{"formula": "bare monoclinic HfO2(-111)", "case": "C atom (bonded to 3 H and Al, and to Hf of the surface) of intact adsorbed AlMe2Cl, coverage 0.76 per nm²", "xc": "PBEsol ΔSCF on r2SCAN+rVV10 geometries", "remark": "its lab check passed, but had no case like this", "C 1s core ionization energy (relative to the vacuum level of the surface with no adsorbate, calibrated using one experimental peak) [eV]": 288.86}
{"formula": "SiO2 on Si(001)", "case": "Si atom (bonded to 1 F at 1.61 Å and 3 Si at 2.33 to 2.43 Å; bonded to the added F; 0.8 Å into the Si from the interface) at a Si dangling bond (backed by three Si) with added F (charge 0; at the interface) in a stack", "xc": "PBEsol ΔSCF on HSE06 geometries", "remark": "atoms' shifts narrowly missed their lab check; one small model of the interface; the frozen core made Si's shifts 12% too large in test molecules", "Si 2p CLS vs. the same atom with the defect absent [eV]": 0.92, "initial-state part of the defect-induced Si 2p BE shift (same atom, with vs. without the defect) [eV]": 0.80, "final-state contribution to the Si 2p core-level shift relative to the same atom without the defect [eV]": 0.12}
{"formula": "a single Ni adatom on Si(111), with one CH3 on each top Si atom", "case": "unreacted with the surface", "xc": "r2SCAN+rVV10", "remark": "this method missed its lab check; an atom lies within the surface", "Eb = E_slab + E_atom − E_slab+atom [eV]": 4.04}
{"formula": "alpha-aluminum oxide", "sg": "#167", "case": "complex of a vacancy on the O sublattice and a Cl substitutional on O (V_O–Cl_O), in its lowest form at each charge", "xc": "DD-r2SCAN", "remark": "the supercell may bias an open shell's anisotropy; not checked against measurements", "lowest principal elastic dipole moment at charge 0 (positive sign: defect expands the lattice) [eV]": 17.2, "second-largest principal component of the elastic dipole tensor for charge state 0 (positive if the defect expands the lattice) [eV]": 25.8, "maximum eigenvalue of the elastic dipole tensor Pij for q = 0 (positive = expansive) [eV]": 27.6}
{"formula": "tetragonal-phase (P4mm) BaTiO3(001) with MoO2-terminated SrMoO3(001) top and bottom contacts shorted together", "case": "17 cation planes thick, ending in BaO, cubic perovskite SrMoO3 strained to fit the film, abrupt single-domain model", "xc": "PBEsol with a finer k-mesh on r2SCAN+rVV10 geometries", "remark": "the same calculation in r2SCAN+rVV10 missed its lab check; carriers spilled into the film in r2SCAN+rVV10, so barriers and fields reflect a pinned band edge, not the interface; includes any change in the interface's bonding", "Φn(P away from electrode) − Φn(P toward electrode) [eV]": 0.44}
{"formula": "β-Si3N4(0001) with 6.0 NH2 and 6.0 NH per nm²", "case": "C atom (in a molecule with no bond to the surface; bonded to 2 O and C) of intact adsorbed acetic acid, coverage 0.67 per nm²", "xc": "r2SCAN ΔSCF on r2SCAN+rVV10 geometries", "remark": "its lab check passed, but had no case like this; less sure, as electrons probably drifted into a level that the hole pulls down", "C 1s core ionization energy (relative to the vacuum level of the surface with no adsorbate, calibrated using one experimental peak) [eV]": 292.92}
{"formula": "amorphous InGaZnO4 of low density (5.24 g/cm³)", "case": "O atom (bonded to 2 In and 2 Zn at 1.98 to 2.24 Å), defect-free, quenched sample 7", "xc": "LAK on r2SCAN geometries", "remark": "such values missed their lab check; a learned potential made the glass", "¹⁷O quadrupolar coupling constant C_Q [MHz]": 1.70}
{"formula": "anatase-phase TiO2", "case": "(001) film at +2% biaxial strain, space group I41/amd", "xc": "DFT (PBEsol)", "remark": "not checked against measurements", "energy cost of straining the stress-free cell [meV per formula unit]": 24.2, "in-plane stress (σxx + σyy)/2 (tensile positive) [GPa]": 5.8}
{"formula": "gas-phase dissociation [(GaH3)2]⁻ (rearranged) → GaH3⁻ + GaH3", "xc": "ωB97M-V//ωB97X-D3(BJ)", "remark": "not checked against measurements", "dissociation energy at 0 K [eV]": 1.37}
{"formula": "rutile-based superlattice of TiO2 and ZrO2 layered parallel to the (001) plane", "case": "2 and 1 cation planes in turn, stress-free, space group Cmcm, the ideal rutile cell's axes a ≤ b", "xc": "DFT-LDA", "remark": "not checked against measurements; the rutile cell can't hold a distortion that may lower it", "cell parameter a [Å]": 4.638, "b-axis lattice constant [Å]": 4.638, "c-axis length [Å]": 3.024, "volume per f.u. [Å3]": 32.52}
{"formula": "H-transfer step from adsorbed CH3C(C)C(CH)CH2 to the Ru(10-15) surface, CH3C(C)C(CH)CH2* → CH3C(C)C(C)CH2* + H*", "xc": "harmonic transition-state theory on optB88-vdW//rev-vdW-DF2", "remark": "the same calculation in rev-vdW-DF2 missed its lab check on barriers", "log₁₀(k_−1/s⁻¹), reverse step, per site with θ = 1 for each reacting adsorbate, T = 300 °C": 5.2}
{"formula": "H loss from CHNH* to give CNH* and H* on the Si-terminated (210) facet of TiSi (axis convention b < c < a)", "xc": "rev-vdW-DF2", "C-H bond length in the transition state (breaking bond) [Å]": 1.52, "TS imaginary mode frequency with a frozen slab (absolute value) [cm^-1]": 874, "Bader charge on the adsorbate in the transition state (net) [e]": -1.08, "zero-point energy contribution to the forward activation barrier [eV]": -0.20}
{"formula": "aqueous conversion of [TiOF(H2O)4]⁺ (distorted octahedral, singlet) to [TiF(OH)2(H2O)3]⁺ (octahedral, singlet)", "case": "balanced by liquid water", "xc": "PBE0-D3(BJ)/SMD//B3LYP-D4 with no outer waters", "remark": "not checked against measurements", "standard ΔG at 25 °C [kJ mol⁻¹]": -8.9}
{"formula": "GaN:O (P6_3mc, N_O = 9.2×10²⁰ cm⁻³, substitutional on 2.08% of the N sublattice)", "case": "periodic array of neutral dopants, at the undoped r2SCAN lattice", "xc": "r2SCAN meta-GGA", "remark": "not checked against measurements", "Δ(EF − E_CBM) on switching on spin-orbit coupling for the pristine host in the rigid-band approximation (RBA) at the same n-type carrier density [eV]": 0.000}
{"formula": "polar orthorhombic (Pca21) ZrO2 with Lu on 12.5% of the cation sites and Ta on 12.5% of the cation sites", "case": "stress-free, one quasi-random Zr24Lu4Ta4O64 cell, uniform polarization reversal with the polar and spacer layers swapping roles", "xc": "r2SCAN meta-GGA", "remark": "not checked against measurements; another path to the same state is lower", "ΔEsw (switching barrier) [meV per formula unit]": 53.7}
{"formula": "dissociation of CO(OH)2 into HOCO2 and H in the gas phase", "case": "parent molecule: carbonic acid", "xc": "PBE0-D3(BJ)//ωB97X-D3(BJ)", "remark": "not checked against measurements", "BDE(0 K) [eV]": 4.44}
{"formula": "Sn on Ti's site in amorphous TiSi", "case": "mean over sites", "xc": "RPBE on r2SCAN geometries", "remark": "not checked against measurements; a learned potential made the glass; some hops differ from the host atom's; sites were chosen for an easy hop of the host's atom", "impurity–vacancy binding energy with a neighboring V_Ti (positive values mean attraction) [eV]": 0.07}
{"formula": "α-cristobalite SiO2(101) with 4.9 single silanols per nm²", "case": "reaction O-GaEt2* + NH3 → O-GaEt(NH2)* + C2H6 (co-reactant's ligand exchange; following O-H* + GaEt3 → O-GaEt2* + C2H6; the grafted Ga is bonded to one O and one OH of the surface), 1.63 nm² cell", "xc": "r2SCAN+rVV10", "minimum possible magnitude of the imaginary frequency at the saddle point [cm^-1]": 953}
{"formula": "tetragonal BaTiO3", "sg": "P4mm", "case": "interstitial Cu", "xc": "DD-RSH-CAM", "remark": "the perfect host is probably unstable at 0 K; a further charge may be stable; a lower state may be missing; this method missed its lab check", "highest stable charge state [e]": 3, "lower end of the stable charge-state range [e]": 0.00}
{"formula": "isolated neutral Ti–Ba diatomic system", "case": "lowest electronic state found, relative to the separate atoms", "xc": "scalar-relativistic MP2", "remark": "not checked against measurements", "potential energy of interaction with the atoms 2 Å apart [eV]": 2.385}
{"formula": "In2O3 with an amorphous structure", "case": "O atom (bonded to 3 In at 2.07 to 2.15 Å), defect-free, quenched sample 4", "xc": "HSE06 on r2SCAN geometries", "remark": "such values missed their lab check; a learned potential made the glass", "¹⁷O quadrupolar coupling constant C_Q [MHz]": 5.15}
{"formula": "the gas-phase ion-pair formation e⁻ + SiH3(CH2SiMe3) → SiH2(CH2SiMe3)⁺ (rearranged) + H⁻ + e⁻", "xc": "ωB97M-V//ωB97X-D3(BJ)", "remark": "not checked against measurements", "thermochemical threshold at 0 K [eV]": 9.15}
{"formula": "4H-silicon carbide", "case": "complex of a H interstitial defect and a C interstitial (H_i–C_i), 4H polytype, charge -1, C1 symmetry, local vibrational mode: the 6th highest of 7 found about its light atoms, mostly of atoms other than the defect's H and C, in a phonon gap", "xc": "r2SCAN meta-GGA", "remark": "further local modes may be missing", "fraction of the mode's kinetic energy on a nearby C atom": 0.37, "fraction of the mode's kinetic energy on a Si atom 1.84 Å from the defect's C atom": 0.14, "kinetic energy distribution (KED) fraction for the C atom in the defect": 0.07, "E_kin(atom)/E_kin(mode) for one C at 1.46 Å from the defect C": 0.06, "fraction of the mode's kinetic energy on a Si atom 1.73 Å from the defect's C atom": 0.04, "fraction of the mode's kinetic energy on a nearby Si atom": 0.02}
{"formula": "isolated neutral Br–La diatomic system", "case": "lowest electronic state found, relative to the separate atoms", "xc": "scalar-relativistic Hartree-Fock", "remark": "not checked against measurements", "potential energy of interaction with the atoms 2.2 Å apart [eV]": -0.686, "potential energy of interaction with the atoms 2.4 Å apart [eV]": -2.713}
{"formula": "the transition state of the gas-phase protolysis Al(CH3)2Cl + HCl → Al(CH3)Cl2 + CH4", "case": "singlet path", "xc": "ωB97X-D3(BJ)", "r(H–C) for the bond being formed [Å]": 1.65, "Mayer bond order of the incipient H···C bond": 0.20}
{"formula": "rhombohedral Sb2Te3", "sg": "R-3m", "case": "Sn on Te's site, on the 6c site with 3 Sb neighbours at a mean 3.00 Å", "xc": "r2SCAN+rVV10", "Bader charge on Sn for defect charge state q = -2 [e]": 0.22}
{"formula": "gas-phase reaction Sc(OEt)3 → ScH(OEt)2 + MeCHO", "xc": "transition-state theory on r2SCAN-D4//PBE0-D3(BJ)", "remark": "not checked against measurements; the saddle lies below the separated products", "log10 of the first-order rate coefficient at the high-pressure limit, in s⁻¹, at 200 °C": -9.5, "log10 of the first-order rate coefficient at the high-pressure limit, in s⁻¹, at 300 °C": -4.6, "log10 of the first-order rate coefficient at the high-pressure limit, in s⁻¹, at 400 °C": -1.2}
{"formula": "the reaction CH3N(CH)CH2* → CH3N(CH)CH* + H* on Mo(110)", "xc": "r2SCAN+rVV10//rev-vdW-DF2", "remark": "the same calculation in rev-vdW-DF2 missed its lab check", "forward activation barrier from the adsorbed reactant [eV]": 0.50}
{"formula": "titanium trialuminide", "sg": "#139", "case": "N diffusing interstitially", "xc": "RPBE on rescaled r2SCAN geometries", "remark": "not checked against measurements", "classical energy barrier to three-dimensional migration (no ZPE) [eV]": 1.65, "migration energy Em for three-dimensional diffusion including r2SCAN ZPE [eV]": 1.63}
{"formula": "gaseous GeHF⁺", "case": "doublet, cation of: fluorogermylene", "xc": "ωB97X-D3(BJ)", "q_Hirshfeld(Ge) [e]": 0.99, "q_Hirshfeld(H) [e]": 0.11, "q_Hirshfeld(F) [e]": -0.11, "unpaired spin population on germanium from Hirshfeld analysis": 0.66, "unpaired spin population on hydrogen from Hirshfeld analysis": 0.25, "unpaired spin population on fluorine from Hirshfeld analysis": 0.09}
{"formula": "Li2CuP", "sg": "#194", "case": "r2SCAN structure", "xc": "PBEsol + Boltzmann transport with a constant mean free path", "remark": "the same calculation in r2SCAN missed its lab check; so anisotropic that a polycrystal's value can lie far from the mean", "ordinary low-field Hall coefficient RH for B ∥ a at 295 K (negative for electrons) [×10⁻¹⁰ m³/C]": -17.6, "ordinary Hall resistivity per unit field ρH/B at 295 K for weak B along c (negative for electron-like conduction) [×10⁻¹⁰ m³/C]": 22.4, "ordinary Hall effect (OHE) coefficient averaged over orientations at 295 K (weak field, negative for electrons) [×10⁻¹⁰ m³/C]": -4.25}
{"formula": "single Cu adatom at a B step (with a triangular microfacet) of fcc Co(111)", "xc": "transition-state theory on r2SCAN+rVV10 with RPBE's prefactor", "remark": "this method missed its lab check on barriers; only a scale, as the barrier is under 3 kT", "Γ_hop per path on the terrace at 25 °C [s⁻¹]": 1.5e+11, "Γ_hop per path on the terrace at 100 °C [s⁻¹]": 2.4e+11, "Γ_hop per path on the terrace at 250 °C [s⁻¹]": 4.2e+11, "Γ_hop per path on the terrace at 400 °C [s⁻¹]": 5.7e+11}